First-principles data

clean Mo(110), N atom (in C8H24N4Ta; bonded to 2 C and Ta) of the adsorbed product of the step Ta(NMe2)5 → Ta(NMe2)4* + NMe2*, surface concentration Γ = 0.89 nm⁻² by PBEsol ΔSCF on r2SCAN+rVV10 geometries (remark: not checked against measurements; the product may have lower forms; the hole is probably overscreened in this small cell; a charge-transfer final state, so the main line may lie higher) → N 1s core-electron binding energy shift ΔCEBE relative to the mean over non-equivalent N atoms with 2 C and Ta as bonded neighbours in Ta(NMe2)5 vapour, after adding the work function of the surface without the adsorbate 0.46 eV
Σ3 (112)[1-10] symmetric tilt grain boundary in rock-salt TaC by PBEsol + Landauer transport (remark: the same calculation in r2SCAN missed its lab check on pure metals' clean boundaries) → Sharvin-corrected specific resistance 1.56 fΩ m², mean electron reflectivity 63.3 %, areal Landauer conductance 0.4062 ×10¹⁵ S/m²
interstitial O impurity at the asymmetric Σ75 grain boundary (3 4̄ 0)/(2 1̄1 10) of bcc W, misorientation angle 52.2°, position 83 in the MLIP stability order of 117 sites (most stable = 1), coverage of 0.66 solute atoms per nm² by DFT-r2SCAN (remark: not checked against measurements) → segregation energy relative to the most stable bulk W site (negative = bound) -1.00 eV
gaseous TaCl4(acac)⁻, doublet, anion of: (acetylacetonato)tetrachlorotantalum by ωB97X-D3(BJ) → maximum bond angle θ(Cl-Ta-O) 174 degrees, O–Ta–O interatomic angle 84 degrees
a-InGaZnO (In:Ga:Zn = 2:1:1), In atom (neighbours O at 2.06, 2.07, 2.09, 2.15 and 2.19 Å; nearest metal In at 3.08 Å; 4.14 Å from the defect) at an O vacancy holding one H (charge 0; as H on metal; the missing O was bonded to 1 In, 1 Ga and 1 Zn; nearest metals Zn at 2.0 Å, Ga at 2.2 Å, In at 2.2 Å, Ga at 3.0 Å and Zn at 3.5 Å) by DFT-r2SCAN (remark: not checked against measurements; a learned potential made the glass; the structure isn't a minimum in HSE06; it may ionize in a larger cell; this method's Ga and In couplings were 30 to 70% too small in two measured radicals; the isotropic part lacks core polarization; this form is never the stable one in HSE06) → isotropic ¹¹⁵In HFCC 83.8 MHz, ¹¹⁵In A-tensor principal value (smallest by absolute value) 81.1 MHz, ¹¹⁵In A-tensor principal value (middle by absolute value) 81.5 MHz, principal hyperfine parameter A_ii of ¹¹⁵In (largest in magnitude) 88.8 MHz
isolated Cl⁰–Ti⁰ atom pair, minimum-energy electronic state among those found by scalar-relativistic r2SCAN → highest occupied orbital eigenvalue ε_H at 0.5 Å -4.08 eV, highest occupied orbital eigenvalue ε_H at 0.6 Å -4.55 eV, highest occupied orbital eigenvalue ε_H at 0.7 Å -4.83 eV, highest occupied orbital eigenvalue ε_H at 0.8 Å -5.13 eV, highest occupied orbital eigenvalue ε_H at 0.9 Å -4.45 eV, highest occupied orbital eigenvalue ε_H at 1 Å -3.99 eV
Al_5 on clean Ge(100)-p(2×2) with buckled dimers, putative global minimum, unreacted with the surface by rev-vdW-DF2 (remark: the same calculation in r2SCAN+rVV10 missed its lab check; an atom lies within the surface; a much lower form may have been missed; rests on an intact structure that is metastable against reacting with the surface; the flat form isn't level) → single-atom removal energy, referenced to an isolated adatom on the surface 0.92 eV
iodine atom bound to the bare copper(111) surface, at an adsorbate coverage of 1.14 per square nanometre by r2SCAN+rVV10 → net Bader charge of the adsorbate -0.30 e, ΔWF on adsorption -0.15 eV, adsorbate spin magnetic moment from Hirshfeld partitioning (absolute value) 0.00 μB
Cu_Hf in free-standing monolayer 1T-HfS₂ by rev-vdW-DF2 (remark: a further charge may be stable) → ground-state charge for electron chemical potential at midgap -1 e
TiCl₄ on the monoclinic ZrO₂(1̄11) facet, hydroxylated with 2.3 terminal and 2.3 bridging OH per nm² and carrying 2.3 H₂O per nm², molecular adsorption, coverage 0.75 nm⁻² by rev-vdW-DF2//r2SCAN+rVV10 (remark: not checked against measurements; partly dissociated, with a bond stretched by over 18%; a bond of the surface opens) → E_ads (negative for stable adsorption) -1.93 eV
polar orthorhombic (Pca21) HfO2 with Y on 3.12% of the cation sites, Gd on 3.12% of the cation sites and compensating vacancies on 1.56% of the O sites, stress-free, one quasi-random Hf30YGdO63 cell by r2SCAN+rVV10 (remark: not checked against measurements) → polycrystalline bulk modulus in the Hill approximation 218 GPa, isotropic aggregate shear modulus, (G_V + G_R)/2 110 GPa
clean Ru(0001), tetrakis(ethylmethylamido)hafnium adsorbed on a full inhibitor layer of butanethiol (bound by BuSH → C4H9S* + ½ H2; 5.7 per nm²), less one molecule per cell,, surface cell area 1.57 nm² by r2SCAN+rVV10 → min. d(H···H) between adsorbate and inhibitor 2.24 Å, elevation of the precursor's Hf above the highest non-hydrogen atom of the undisturbed layer 3.2 Å, total Bader charge of the adsorbed molecule 0.01 e